Calculated properties

Compound; Space group; System; Theory; Result; expt.
Y3Cl7; P3m1, trigonal; -; HSE06; theoretical min. direct gap 1.56 eV; -
Hf2Re3N2; I4/mmm, tetragonal; -; r2SCAN; volume per atom 13 A^3/atom; -
ReBeB2; P-6m2, hexagonal; -; r2SCAN; ΔH_f -0.2 eV atom⁻¹; -
ThFe3Co2; P6/mmm, hexagonal; -; r2SCAN; magnetic moment per atom 1.7 μB per atom; -
LuFe2B2; I4/mmm, tetragonal; -; r2SCAN; "D_calc 9.30 g/cm³; formation energy ΔE_cp relative to the most competing phases 43 meV per atom; cohesive energy (E_coh) 5.63 eV atom⁻¹; D(E_F) 0.31 per eV per atom"; -
CaZn2P2; P-3m1, trigonal; -; r2SCAN; "LTC in the direction of easiest heat flow at 300 K from the phonon Boltzmann equation at the r2SCAN level 7.08 W/m·K; phonon mean free path at which the normalized cumulative κ_L reaches 0.5 (BTE with r2SCAN, T = 300 K) 49.4 nm; κ_L (avg., isotopically pure, 300 K, r2SCAN-BTE) 6.53 W/m·K; four-phonon scattering fraction for heat-carrying modes at 300 K from the Boltzmann transport equation with r2SCAN 7 %"; -
InCrTe3; R3c, rhombohedral; -; r2SCAN+rVV10; "D_calc 6.43 g/cm³; formation energy ΔE_cp relative to the most competing phases 81 meV per atom; cohesive energy (E_coh) 3.14 eV atom⁻¹; D(E_F) 0.06 per eV per atom"; -
Li2TiO3; Cmc21; -; r2SCAN; "D_calc 2.76 g/cm³; formation energy ΔE_cp relative to the most competing phases 70 meV per atom; cohesive energy (E_coh) 5.53 eV atom⁻¹"; Li2TiO3 (C2/c): density = 3.42 g/cm³
Ca5Al2Sb6; Pbam, orthorhombic; -; r2SCAN; volume per atom 29 A^3/atom; -
NaTlIn2Se4; I422; -; r2SCAN+rVV10; volume per atom 27 A^3/atom; -
Ni2AlSi; Fm-3m, cubic; -; PBEsol; room-temperature resistivity 11 μΩ·cm; -
Ga2Al4O9; C2/c; temperature: 300, carriers: holes, doping: 19; r2SCAN's bands with HSE06's correction to the gap (with spin-orbit coupling); theoretical band gap in the presence of spin-orbit coupling 6.41 eV; -